surface reaction SiO(ads) → O(ads) + Si(ads) on Si-terminated C54-phase TiSi<sub>2</sub>(111) | rev-vdW-DF2 | breaking O-Si bond distance at the TS 2.33 Å | modulus of the imaginary harmonic frequency of the transition structure on a rigid slab 139 cm⁻¹ | net QTAIM charge on the adsorbate in the transition state -1.31 e | ZPE difference between transition state and initial state -0.02 eV
SiCl<sub>3</sub>OCH<sub>3</sub>(ads) → CH<sub>3</sub>O(ads) + SiCl<sub>3</sub>(ads) on TaSi<sub>2</sub>(10-12) with Si termination | rev-vdW-DF2 (remark: DFT didn't follow the whole path) | breaking O-Si bond distance at the TS 1.76 Å | modulus of the imaginary harmonic frequency of the transition structure on a rigid slab 31 cm⁻¹ | net QTAIM charge on the adsorbate in the transition state -0.41 e | ZPE difference between transition state and initial state -0.01 eV
reaction SiI<sub>2</sub>OH* → SiI<sub>2</sub>* + OH* on Ru/Si-terminated CsCl-type RuSi(110) | rev-vdW-DF2 | breaking O-Si bond distance at the TS 2.64 Å | modulus of the imaginary harmonic frequency of the transition structure on a rigid slab 79 cm⁻¹ | net QTAIM charge on the adsorbate in the transition state -0.44 e | ZPE difference between transition state and initial state -0.01 eV
surface reaction SiI<sub>2</sub>OC(CH<sub>3</sub>)(CHC(CH<sub>3</sub>)(O))(ads) → acac(ads) + SiI<sub>2</sub>(ads) on MnP-type RhSi(011) with Si termination (lattice parameters b < a < c), acac: acetylacetonate | rev-vdW-DF2 | breaking O-Si bond distance at the TS 2.05 Å | modulus of the imaginary harmonic frequency of the transition structure on a rigid slab 164 cm⁻¹ | net QTAIM charge on the adsorbate in the transition state -0.52 e | ZPE difference between transition state and initial state -0.05 eV
SiClOH(ads) → OH(ads) + SiCl(ads) on Mo<sub>3</sub>Si(110) with Si termination | rev-vdW-DF2 | breaking O-Si bond distance at the TS 2.27 Å | modulus of the imaginary harmonic frequency of the transition structure on a rigid slab 106 cm⁻¹ | net QTAIM charge on the adsorbate in the transition state -0.80 e | ZPE difference between transition state and initial state -0.03 eV
elementary step OSiO* + * → SiO* + O* on Al<sub>3</sub>Ti(110) with Al termination | rev-vdW-DF2 | breaking O-Si bond distance at the TS 2.29 Å | modulus of the imaginary harmonic frequency of the transition structure on a rigid slab 157 cm⁻¹ | net QTAIM charge on the adsorbate in the transition state -2.95 e | ZPE difference between transition state and initial state -0.05 eV
surface reaction SiI<sub>2</sub>OC(CH<sub>3</sub>)(CHC(CH<sub>3</sub>)(O))(ads) → acac(ads) + SiI<sub>2</sub>(ads) on CoSi<sub>2</sub>(111) with Si termination, acac: acetylacetonate | rev-vdW-DF2 | breaking O-Si bond distance at the TS 2.33 Å | modulus of the imaginary harmonic frequency of the transition structure on a rigid slab 120 cm⁻¹ | net QTAIM charge on the adsorbate in the transition state -0.85 e | ZPE difference between transition state and initial state -0.04 eV
SiCl<sub>2</sub>OH* dissociation to SiCl<sub>2</sub>* and OH* on the silicon-terminated hexagonal MoSi<sub>2</sub>(10-11) surface | rev-vdW-DF2 | breaking O-Si bond distance at the TS 2.40 Å | modulus of the imaginary harmonic frequency of the transition structure on a rigid slab 154 cm⁻¹ | net QTAIM charge on the adsorbate in the transition state -0.80 e | ZPE difference between transition state and initial state -0.03 eV
SiClOCH(CH<sub>2</sub>N(CH<sub>3</sub>)<sub>2</sub>)(CH<sub>3</sub>)* → SiCl* + dmap* on the Ni/Si-terminated NiSi(111) surface, dmap: 1-dimethylamino-2-propoxide | rev-vdW-DF2 (remark: the saddle has no imaginary mode on a rigid slab; the barrier may be too low, as DFT didn't follow the whole path) | breaking O-Si bond distance at the TS 2.11 Å | net QTAIM charge on the adsorbate in the transition state -0.71 e | ZPE difference between transition state and initial state -0.03 eV
the reaction SiO* → O* + Si* on Mo(110) precovered with 16.9 Si per nm², 1.12 nm² cell | rev-vdW-DF2 (remark: the barrier may be too high, as the path starts above the reactants' lowest state) | breaking O-Si bond distance at the TS 2.32 Å | modulus of the imaginary harmonic frequency of the transition structure on a rigid slab 141 cm⁻¹ | net QTAIM charge on the adsorbate in the transition state -1.16 e | ZPE difference between transition state and initial state -0.02 eV